DFT-r2SCAN gives W on the Ta site (W_Ta) in tantalum nitride (TaN) (P-6m2) (remark: not checked against measurements) a solution energy (against bulk W and bulk Ta) of 1.78 eV.
TASK on r2SCAN+rVV10 geometries gives a ferroelectric o-phase (Pca21) Hf0.5Zr0.5O2 (001) layer between two grounded W (110) contacts (8 cation planes thick, ordered alloy, bcc W strained to fit the film, abrupt single-domain model, polarization counted from cubic fluorite, with 1 O added for each outermost cation at its top interface, at the top electrode) (remark: the same calculation in r2SCAN+rVV10 missed its lab check; includes any change in the interface's bonding) a change in the electron barrier on polarization switching (pointing away from the electrode minus toward it) of 0.81 eV.
transition-state theory on ωB97M-V//r2SCAN+rVV10 gives the reaction Ru(tmm)(CO)3 → Ru(tmm)(CO)2* + CO (Ru(tmm)(CO)3 = tricarbonyl(trimethylenemethane)ruthenium) at a full inhibitor layer of acetic acid (bound by AcOH + OH* → C2H3O2* + H2O; 5.4 per nm²) on a-Al2O3 slab with 7.2 surface OH per nm² (A = 1.11 nm², P = 10 Pa) (remark: not checked against measurements; a higher saddle may lie on the way; a surface atom is drawn up, over an unknown barrier; an unconfirmed saddle; one patch of a glass that a learned potential made; the reference layer relaxed to a lower form; the slab has a lower form; with estimated vibrations) a log10 of the rate constant of the reaction from the adsorbed state in s⁻¹ (250 °C) of -14.0.
DFT-PBEsol gives the migration of a lattice Al atom into a neighboring V_Al site in IrAl3 (P63/mmc) (Al initial site 2b, final site 4f, hop length 2.8 Å, Δr = (0.67, 0.33, -0.17) in direct coordinates) (remark: not checked against measurements; the lattice has imaginary phonons in one or more functionals; the jump passes through an intermediate minimum) an energy barrier of 0.87 eV and an energy barrier of the reverse jump of 0.01 eV.
DFT-HSE06 predicts that extra H atom at an interstitial site near the amorphous HfO2/amorphous SiO2 interface (0.8 Å from interface 1 in a-SiO2, bonded to 1 O for q = +1 and to 1 Hf for q = -1) (remark: one site in one model; a metastable level; includes a wider rearrangement of the stack; the H stays a proton, with its electrons on the stack's own atoms; not converged with the cell's size; this method missed its lab check; includes rebonding) has a vertical level above valence band of amorphous HfO2 (charge -1 to 0) of 0.03 eV, a relaxation energy after the vertical transition (charge -1 to 0) of 2.42 eV and a mass-weighted displacement ΔQ between the charge states (0/-1) of 27.4 amu^½ Å.
optB88-vdW//rev-vdW-DF2 predicts that the reaction NH3* → NH2* + H* on Ru(0001) precovered with 1.9 chd per nm² (1.59 nm² cell, chd: 1,3-cyclohexadiene) (remark: not checked against measurements) has a reaction energy (each species adsorbed separately) of -0.24 eV.
r2SCAN on HSE06 geometries predicts that C on the La site (C_La) in hexagonal lanthanum oxide (charge +3, spin 1, about C1 symmetry, nucleus: O with 5 La at 2.58 to 2.81 Å and 3 O at 2.73 to 2.92 Å, 4.26 Å from the atom with the most spin) (remark: a lower, rearranged state exists; not fully relaxed; in a test radical the isotropic part was over 25% off the all-electron value) has an isotropic ¹⁷O hyperfine coupling a of -46.6 MHz and an axial ¹⁷O hyperfine coupling b (A∥ = a + 2b) of -60.2 MHz.
PBEsol on r2SCAN geometries gives the model's 3 Al atoms bonded to three O and two W in the amorphous Al2O3 in a stack of amorphous Al2O3 between W(110) electrodes (remark: atoms' shifts narrowly missed their lab check; one small model of the interface; the stack has a lower, rebuilt form; the shift's zero is unsure by a few tenths of an eV; the frozen core made Al's shifts 12% off in test molecules) a mean initial-state Al 2p binding-energy shift (relative to the mean line 3 to 5.5 Å from the metal in the amorphous Al2O3) of -0.32 eV, a lowest initial-state Al 2p binding-energy shift (relative to the mean line 3 to 5.5 Å from the metal in the amorphous Al2O3) of -0.60 eV and a highest initial-state Al 2p binding-energy shift (relative to the mean line 3 to 5.5 Å from the metal in the amorphous Al2O3) of -0.03 eV.